First-principles data

Calculations on Ba2GePo2S2 (P21/m) with r²SCAN+rVV10 yield an occupied Po 6p band center relative to the valence band maximum of -1.67 eV, a n(S 3p) per atom summed over filled states of 5.0 and an occupied S 3p band center relative to the valence band maximum of -2.83 eV.
Calculations on CsLaMnTe3 (Cmcm, #63) with r²SCAN+rVV10 yield an occupied Mn 3d band center relative to the valence band maximum of -2.80 eV, a n(Te 5s) per atom summed over filled states of 1.8, an occupied Te 5s band center relative to the valence band maximum of -9.98 eV, a n(Te 5p) per atom summed over filled states of 4.8 and an occupied Te 5p band center relative to the valence band maximum of -1.45 eV.